First-principles data

C5H6BiCl4N in Cc / r²SCAN shifted to the HSE06 gap+SOC / refractive index at long wavelengths 1.90 / electronic permittivity 3.61 / refractive index at 589 nm 1.97 / birefringence at long wavelengths 0.128 / birefringence at 589 nm 0.139 / Abbe number 17